Calculated properties

GGA-PBEsol predicts that a neutral missing Mg atom (next to 12 Cu, 1 Mg and 3 Y) in triclinic Mg₃YCu₈ (P1, no. 1) (36-atom simulation cell, with respect to the elemental phases) has a formation energy of 1.31 eV.

GAM gives a neutral Ru vacancy in Sr2RuFeO6 (C2/m) (40-atom cell, from the pure elements) (remark: doubtful: it includes the strain energy of another functional's geometry) a formation energy of 4.25 eV.

GGA-PBEsol gives a neutral Rh interstitial in hexagonal SrRh₄Ga₆ (P-6m2, no. 187) (33-atom simulation cell, with respect to the elemental phases) a formation energy of 1.51 eV.

PET-MAD-S 1.6 (machine-learned potential) predicts that a neutral missing Pd atom (8-fold site) in tetragonal LaPd₂Al₄Si (P4/nmm, no. 129) (32-atom simulation cell, with respect to the elemental phases) has a formation energy of 3.19 eV.

SevenNet-l3i5 (machine-learned potential) predicts that a neutral Fe vacancy (site 2 of 3) in Fe2Ge3 (P-4c2) (40-atom cell, Ge-rich) has a formation energy of 0.47 eV.

GGA-PBEsol predicts that a neutral Mn antisite on the Ta site in tetragonal TaVMn₂Ir₂Al₂ (P-4m2, no. 115) (32-atom simulation cell, with respect to the elemental phases) has a formation energy of 0.95 eV.

HSE predicts that a neutral Pt antisite on the Ge site in tetragonal CaCuPtGe₂ (I-4m2, no. 119) (25-atom simulation cell, with respect to the elemental phases) (remark: doubtful: it includes the strain energy of another functional's geometry) has a formation energy of 0.02 eV.

GGA-PBEsol predicts that a neutral Al interstitial in tetragonal Zr₂AgAl (P4/mmm, no. 123) (32-atom simulation cell, with respect to the elemental phases) has a formation energy of 1.89 eV.

r²SCAN predicts that a neutral missing Rb atom in orthorhombic RbPd₂F₅ (Imma, no. 74) (32-atom simulation cell, with respect to the elemental phases) has a formation energy of 4.34 eV.

HSE predicts that a neutral Se interstitial in trigonal MgZn₅Se₂Te₄ (P3m1, no. 156) (36-atom simulation cell, with respect to the elemental phases) (remark: doubtful: it includes the strain energy of another functional's geometry) has a formation energy of 1.34 eV.

HSE predicts that a neutral Zn antisite on the Mg site (site 2 of 2) in trigonal Mg₂HgZn₃Te₆ (P3m1, no. 156) (36-atom simulation cell, with respect to the elemental phases) has a formation energy of 0.83 eV.

SevenNet-0+D3(BJ) (machine-learned potential) predicts that a neutral missing Y atom in scheelite YLF (24-atom simulation cell, with respect to the elemental phases) (remark: doubtful: the cell, or its vacuum, may be too small for this result) has a formation energy of 19.43 eV.